Simulation summary

Ta on Mo's site in free-standing monolayer 2H-MoS2 by r2SCAN+rVV10 (remark: a lower bound, as the guest's own compounds aren't counted; not checked against measurements) => ΔE_f, neutral charge state, Mo-rich, Ta supplied by bcc Ta -0.35 eV, ΔE_f, neutral charge state, S-rich, Ta supplied by bcc Ta -3.13 eV
Mo on W's site beside O on Se's site in free-standing monolayer 2H-WSe2 by r2SCAN+rVV10 (remark: not checked against measurements) => formation energy when neutral (from bcc Mo, O2 gas, bcc W and solid Se) -2.14 eV
an adatom of S on free-standing monolayer WS2 (2H) under 4% biaxial tension by HSE06 hybrid DFT (remark: not checked against measurements) => formation energy in the 0 charge state from α-S 1.24 eV, zero-charge formation energy in W-rich growth conditions 2.53 eV, zero-charge formation energy in S-rich growth conditions 1.24 eV
an adatom of Ti on free-standing monolayer 2H-MoTe2 by r2SCAN+rVV10 (remark: the same atoms are lower as another defect; not checked against measurements) => neutral-defect formation energy with μ_Ti from hcp Ti 3.03 eV
Ge_Mo point defect in suspended monolayer 2H-MoSe2 by HSE06 hybrid DFT (remark: a lower bound, as the guest's own compounds aren't counted; not checked against measurements) => E_f (q = 0, Mo-rich, μ_Ge = μ(diamond-structure Ge)) 4.80 eV, E_f (q = 0, Se-rich, μ_Ge = μ(diamond-structure Ge)) 2.49 eV